Compound; Space group; System; Functional; Remark; Result
Zr2TiN (100) surface; Immm; slab thickness = 4.9 Å; r²SCAN+SOC; -; DOS within ~0.2 eV of EF 0.762 states/eV per atom
BaRh2Sb (10-10) surface; R-3m; slab thickness = 6.5 Å; r²SCAN+rVV10; doubtful; DOS within ~0.2 eV of EF 0.864 states/eV per atom
ordered YGa0.2Al0.8 (110) surface; P4/mmm; slab thickness = 7.5 Å; r²SCAN+SOC; -; DOS within ~0.2 eV of EF 0.918 states/eV per atom
CaLaNiCu (110) surface; Amm2; slab thickness = 4.3 Å; PBEsol; -; DOS within ~0.2 eV of EF 1.016 states/eV per atom
Ti3TaNb2Ru6 (10-10) surface; P-3m1; slab thickness = 7.6 Å; HISS; -; DOS within ~0.2 eV of EF 0.477 states/eV per atom
Co3Ni2; R-3m; (11-20) surface, 3.7 Å film; PBEsol+SOC; -; "DOS within ~0.2 eV of EF 1.454 states/eV per atom; max. atomic spin moment ms 1.875 μB; largest absolute orbital contribution to an atom's magnetic moment 0.106 μB"
V2GaC; R3m; -; PBEsol; -; "DOS within ~0.2 eV of EF 0.521 states/eV per atom; mean magnitude of the group velocity on the Fermi surface 3.237 10⁵ m/s"
NbW5Mo4; P4/mmm; -; PBEsol; doubtful; DOS within ~0.2 eV of EF 0.586 states/eV per atom
AuBi; -; (001) film, about 12 Å thick; HSE06; -; DOS within ~0.2 eV of EF 0.403 states/eV per atom
LiUN2; I4_1/amd; -; PBEsol+SOC; doubtful; "DOS within ~0.2 eV of EF 1.139 states/eV per atom; max. atomic spin moment ms 0.590 μB; largest absolute orbital contribution to an atom's magnetic moment 0.647 μB"
YHfCu4 (110) surface; P4/mmm; slab thickness = 9.4 Å; r²SCAN; -; DOS within ~0.2 eV of EF 0.596 states/eV per atom
ZrNbGa; P4/nmm; -; optB88-vdW; -; DOS within ~0.2 eV of EF 0.831 states/eV per atom
SrPtIn4; Cmcm; (110) surface, 13.2 Å film; WC; -; DOS within ~0.2 eV of EF 0.430 states/eV per atom
Ca2PtAu; Amm2; -; r²SCAN; -; "DOS within ~0.2 eV of EF 0.332 states/eV per atom; mean magnitude of the group velocity on the Fermi surface 7.095 10⁵ m/s"
LaCuRhGe2; I-4m2; (100) surface, 8.4 Å film; N12; -; DOS within ~0.2 eV of EF 0.659 states/eV per atom
CoNbGe2 (100) surface; P4/nmm; slab thickness = 3.7 Å; HSE06; -; DOS within ~0.2 eV of EF 0.535 states/eV per atom
LaPt; -; (110) slab, roughly 13 angstroms thick; PBEsol+U; -; DOS within ~0.2 eV of EF 0.545 states/eV per atom
La6ZnBi2 (10-10) surface; P-62m; slab thickness = 22.4 Å; HSE06; -; DOS within ~0.2 eV of EF 1.165 states/eV per atom
Ti2Ir3Sn2 (11-20) surface; R3m; slab thickness = 4.4 Å; r²SCAN; -; DOS within ~0.2 eV of EF 0.726 states/eV per atom
Y2Ag2Sn (100) surface; P4/mbm; slab thickness = 11.4 Å; PBEsol; -; DOS within ~0.2 eV of EF 0.796 states/eV per atom
AgAuS2 (010) surface; C2/m; slab thickness = 7.2 Å; HISS; -; DOS within ~0.2 eV of EF 0.351 states/eV per atom
Pr2Pt2In; -; (100) slab, thickness ≈ 8 Å, La substituted for the outermost Pr; PBEsol; -; "DOS within ~0.2 eV of EF 1.923 states/eV per atom; near-EF spin polarization 63.71 %; max. atomic spin moment ms 1.885 μB"
Ti5RhCo4; P4/mmm; (101) surface, 11.5 Å film; PBEsol; doubtful; "DOS within ~0.2 eV of EF 1.030 states/eV per atom; max. atomic spin moment ms 0.684 μB"
SrLaGa2 (010) surface; P2_1/m; slab thickness = 10.8 Å; r²SCAN; -; DOS within ~0.2 eV of EF 0.848 states/eV per atom